PBEsol on HSE06 geometries gives Hf substituting for Al neighboring a H interstitial defect (Hf$_{\mathrm{Al}}$–H$_{\mathrm{i}}$) in corundum (alumina) (charge +1, spin 1/2, about C1 symmetry, nucleus: O with 3 Al at 1.86 to 1.99 Å, 1 Hf at 2.00 Å and 1 H at 2.10 Å, 2.1 Å from the atom with the most spin, mean of 2 alike) (remark: this charge is never the stable one; the sign means little, as η is near 1) a quadrupole coupling eQVzz/h of ¹⁷O of 2.16 MHz.

r²SCAN on HSE06 geometries predicts that F on O's site next to N on O's site in HfO2 (Pca21) (charge -1, spin 1/2, on the O site with 3 Hf at a mean 2.10 Å and the O site with 4 Hf at a mean 2.18 Å, about C1 symmetry, nucleus: O with 4 Hf at 2.11 to 2.21 Å, 2.14 Å from the atom with the most spin) (remark: this charge is never the stable one; the electron may be partly the host's own) has a quadrupole coupling eQVzz/h of ¹⁷O of 0.88 MHz and a net spin on the atom (in its Voronoi cell) of 0.093 electrons.